We ran transition-state theory on optB88-vdW//r²SCAN+rVV10 on the reaction [C2H3O2]* + WCl5 → Cl* + [C2H3O2]WCl4 at a full inhibitor layer of acetic acid (bound by AcOH + OH* → C2H3O2* + H2O; 3.4 per nm²) on amorphous SiO2 surface with an OH density of 4.1 nm⁻² (supercell area 1.45 nm², p_gas = 10 Pa) (remark: not checked against measurements; an unconfirmed saddle; one patch of a glass that a learned potential made; the slab has a lower form; with estimated vibrations) and found that its log10 of the net rate per site in s⁻¹, ignoring competing reactions (250 °C) is -4.3, its log10 of the net rate per site in s⁻¹, ignoring competing reactions (400 °C) is -3.4 and its log10 of the net rate per site in s⁻¹, ignoring competing reactions (550 °C) is -2.8.